| Crystal | Space group | System | Functional | Mean outward relaxation of the nearest neighbours around the defect [Å] | Maximum change in position of a host atom [Å] |
|---|---|---|---|---|---|
| N2SiZn | P3m1 | neutral vacancy on the zinc sublattice (V_Zn), -0.75% biaxial strain in the (0001) plane of the ordered structure, 36-atom supercell | DFT (PBEsol) | -0.015 | 0.081 |